DFT results

BEEF-vdW gives HgPb3Te4 (Cmmm, No. 65) a computed band gap of 0.00 eV.